Calculated properties

## tetragonal Sr3GeO5 in P4/ncc, Cl_O defect, site 4c at 0.25 0.25 0.21, in the growth that favours it most
r2SCAN with HSE06 band edges results
formation energy with Fermi level at valence band top (charge +1): -2.50 eV
formation energy with Fermi level at valence band top (charge -1): 5.73 eV